Calculated properties

cubic K2Po (space group Fm-3m) by GGA-PBEsol (remark: doubtful) -> hole mass (harmonic mean over directions) 2.069 m_e
melilite-type CdSr2Ge2OS6 by LDA (remark: doubtful) -> hole mass (harmonic mean over directions) 1.305 m_e
In2Al8N8SbAs (space group P-4) by mBEEF (remark: doubtful) -> hole mass (harmonic mean over directions) 2.165 m_e
rhombohedral TlKCl2 (space group R3m) by GGA-PBEsol (remark: doubtful) -> hole mass (harmonic mean over directions) 2.119 m_e
monoclinic CuSe2Cl (space group P21/c), 2D slab, 1 layer thick by r2SCAN+D3(BJ)-ATM -> hole mass (harmonic mean over directions) 0.868 m_e
Cd5ZnS4Te2 (space group Pmm2) by GGA-PBEsol -> hole mass (harmonic mean over directions) 0.183 m_e
tetragonal SnMgCs2Te4 (space group I-42m) by TASK -> hole mass (harmonic mean over directions) 0.731 m_e
tetragonal InPd2Zr2Sb (space group I-42d) by r²SCAN -> hole mass (harmonic mean over directions) 0.614 m_e
rhombohedral ZrSe2 (space group R-3m), 2D slab, layer count 4 by r2SCAN+D3(BJ) -> hole mass (harmonic mean over directions) 0.206 m_e
Co2Ge3O8 (space group C2/m) by r²SCAN (remark: doubtful) -> hole mass (harmonic mean over directions) 3.615 m_e
trigonal BiPbSbO6 (space group P312) by r2SCAN-L -> hole mass (harmonic mean over directions) 0.731 m_e, energy of mixing from PbSb2O6 and PbBi2O6 in the P-31m structure 5.659 meV/atom
orthorhombic VCu3S2Te2 (space group Cmm2) by r²SCAN -> hole mass (harmonic mean over directions) 0.451 m_e